Simulation summary

Co-Cu compound Co5Cu3 in R-3m, no. 166, +0.75% isotropic strain within the (0001) plane | BEEF-vdW | density of states within about 0.2 eV of the Fermi level 1.085 states/eV per atom | spin polarisation near the Fermi level -74.51 % | largest spin moment on one atom 1.646 μB
ordered Ba3Mg0.5Hg0.5 in I4/mmm, no. 139 | LDA | density of states within about 0.2 eV of the Fermi level 1.344 states/eV per atom
Mg-Sc-Ni compound Mg4Sc5Ni in P4/mmm, no. 123, -1% axial strain in the [001] direction | HSE06 | density of states within about 0.2 eV of the Fermi level 0.576 states/eV per atom | energy relative to the unstrained cell 0.236 meV/atom | uniaxial stress, positive in tension -0.394 GPa
Ni2B (dinickel boride) in I4/mcm, no. 140, -0.5% axial strain in the [001] direction | mBEEF | density of states within about 0.2 eV of the Fermi level 0.573 states/eV per atom
Ca-Sc-Au compound CaScAu in P-62m, no. 189 | r2SCAN-L | density of states within about 0.2 eV of the Fermi level 1.082 states/eV per atom
beryllium iron silicide (BeFe2Si) in P4/mmm, no. 123 | r2SCAN+SOC | density of states within about 0.2 eV of the Fermi level 0.736 states/eV per atom | largest spin moment on one atom 0.735 μB | largest orbital moment on one atom, in size 0.027 μB
V3Cr5 in P4/mmm | BEEF-vdW | density of states within about 0.2 eV of the Fermi level 0.652 states/eV per atom
Co-Ag-Cu compound Co4AgCu in Amm2, no. 38 | r2SCAN | density of states within about 0.2 eV of the Fermi level 0.655 states/eV per atom | spin polarisation near the Fermi level -58.70 % | shear modulus (Hill average) 55.99 GPa | Young's modulus (Hill average) 150.6 GPa | largest spin moment on one atom 2.021 μB | Poisson's ratio (Hill average) 0.345
titanium telluride (Ti3Te4) in C2/m, no. 12, under 4.5 GPa | mBEEF (remark: doubtful: the average over energy may be far from the value at the Fermi level itself, and can even change the other way) | density of states within about 0.2 eV of the Fermi level 0.673 states/eV per atom
Mg-Sc-Ir compound MgScIr4 in F-43m, no. 216, in the unit cell of MgYIr4 | HSE06 | density of states within about 0.2 eV of the Fermi level 0.690 states/eV per atom
Ru-Ir-Co compound RuIrCo in Pmm2, no. 25 | r2SCAN | density of states within about 0.2 eV of the Fermi level 1.041 states/eV per atom | spin polarisation near the Fermi level -28.35 % | largest spin moment on one atom 1.941 μB
YLuBi in P4/nmm, on the lattice of YLuSb | r2SCAN | density of states within about 0.2 eV of the Fermi level 0.711 states/eV per atom
Mo3NbCN3 in Amm2, no. 38, in the unit cell of Zr3NbCN3 | LAK | density of states within about 0.2 eV of the Fermi level 0.720 states/eV per atom
Ta-W-Mo compound Ta2W4Mo in R-3m, no. 166, +1.2% axial strain in the [0001] direction | r2SCAN | density of states within about 0.2 eV of the Fermi level 0.351 states/eV per atom | energy relative to the unstrained cell 1.624 meV/atom | uniaxial stress, positive in tension 2.747 GPa
Y-Zn-Sn compound YZnSn2 in P4/nmm, no. 129, uniaxial ε_[100] = +3.6%, ε_⊥ = 0 | PBEsol | density of states within about 0.2 eV of the Fermi level 0.421 states/eV per atom | energy relative to the unstrained cell 10.15 meV/atom | uniaxial stress, positive in tension 3.954 GPa
ordered Ge1.5Si1.5C in Pm, no. 6, +1% isotropic strain within the (001) plane | GFN1-xTB (tight binding) | density of states within about 0.2 eV of the Fermi level 0.144 states/eV per atom | energy relative to the unstrained cell 1.474 meV/atom | mean in-plane stress, positive in tension 1.364 GPa
Hf-Rh-Cu-Al compound Hf2RhCu3Al2 in P3m1, no. 156 | HISS | density of states within about 0.2 eV of the Fermi level 0.380 states/eV per atom
Pr-Pd-In compound PrPd2In in Fm-3m, no. 225 | r2SCAN (remark: doubtful: the run may have ended in a false, metastable or unconverged electronic or spin state) | density of states within about 0.2 eV of the Fermi level 3.055 states/eV per atom | mean Fermi velocity 1.155 10⁵ m/s | spin polarisation near the Fermi level 81.16 % | largest spin moment on one atom 1.899 μB
Sc2RuAlO6 in R-3 | PBEsol | density of states within about 0.2 eV of the Fermi level 0.573 states/eV per atom | spin polarisation near the Fermi level -94.35 % | largest spin moment on one atom 0.734 μB
strontium ruthenium aluminum oxide (Sr2RuAlO6) in Fm-3m, no. 225, -1% isotropic strain within the (001) plane | BEEF-vdW (remark: not the ground state) | density of states within about 0.2 eV of the Fermi level 0.145 states/eV per atom | spin polarisation near the Fermi level 24.05 % | largest spin moment on one atom 1.849 μB | energy relative to the unstrained cell 2.401 meV/atom | mean in-plane stress, positive in tension -3.011 GPa
ruthenium nickel aluminum silicide (Ru2Ni3Al3Si2) in Amm2, no. 38 | HSE06 | density of states within about 0.2 eV of the Fermi level 0.186 states/eV per atom
Ca2N2Br in C2/c, no. 15, +1% isotropic strain within the (010) plane | r2SCAN (remark: doubtful: the average over energy may be far from the value at the Fermi level itself, and can even change the other way) | density of states within about 0.2 eV of the Fermi level 0.353 states/eV per atom
strontium indium oxide (Sr6In2O) in Fm-3m, no. 225, -1% axial strain in the [111] direction | LDA | density of states within about 0.2 eV of the Fermi level 1.236 states/eV per atom
V5InC2 in Immm, on the lattice of V5AlC2 | PBEsol | density of states within about 0.2 eV of the Fermi level 0.561 states/eV per atom